{"formula": "arsenic telluride (As2Te3)", "sg": "C2/m, monoclinic", "case": "2D form, 2-layer slab", "xc": "PBE+D3(BJ)", "cleavage energy Ecl [J m⁻²]": 0.61}
{"formula": "ordered In0.5Ga0.5S0.25Se0.75", "sg": "Cm, monoclinic", "case": "2D form, 2-layer slab", "xc": "PET-OMat-S+D3(BJ) (machine-learned potential)", "cleavage energy Ecl [J m⁻²]": 0.31}
{"formula": "2H-tin disulfide", "sg": "P-3m1, trigonal", "case": "2D form, 2-layer slab", "xc": "PBE+D3", "cleavage energy Ecl [J m⁻²]": 0.34}
{"formula": "In6Se5S", "sg": "Cm, monoclinic", "case": "2D form, 2-layer slab", "xc": "PET-OMat-S+D3(BJ) (machine-learned potential)", "cleavage energy Ecl [J m⁻²]": 0.32}
{"formula": "WSSe", "sg": "P-3m1, trigonal", "case": "2D form, 3-layer slab", "xc": "PBE+D3(BJ)", "cleavage energy Ecl [J m⁻²]": 0.60}
{"formula": "ordered Hf0.5Ti0.5SSe", "sg": "Pm, monoclinic", "case": "2D form, 2-layer slab", "xc": "PBE+D3(BJ)", "cleavage energy Ecl [J m⁻²]": 0.49}
{"formula": "HAlO2", "sg": "Cmc2_1, orthorhombic", "case": "2D form, 3-layer slab", "xc": "PBE+D3", "cleavage energy Ecl [J m⁻²]": 1.17}
{"formula": "AlB3N2P2", "sg": "Cm", "case": "sheet, 1 layer", "xc": "PET-OMAD-S+D3(BJ) (machine-learned potential)", "cleavage energy Ecl [J m⁻²]": 0.47}